First-principles data

According to r2SCAN, monoclinic TiW6 (C2/m, #12) has a density of states within about 0.2 eV of the Fermi level of 0.466 states/eV per atom.
According to PW91, cubic MnPd2Li(110) surface (Fm-3m, #225) (film thickness 8.5 Å) has a spin polarisation near the Fermi level of -22.95 % and a largest spin moment on one atom of 3.976 μB.